Calculated properties

BaSr2GaO4F [I4/mcm, No. 140], temp. 600 K
functional: r²SCAN
median phonon mean free path for heat conduction: 7.1 nm
median phonon group velocity (heat-carrying modes): 2.7 km/s
median lifetime of heat-carrying phonons: 2.6 ps

KNdGeS4 [P21], at 600 K
functional: r2SCAN+rVV10
size of cubic forces relative to harmonic forces in per cent for classical thermal motion: 26
percent of heat-carrying phonon scattering due to four-phonon processes: 19
tunnelling contribution as a percentage of thermal conductivity: 33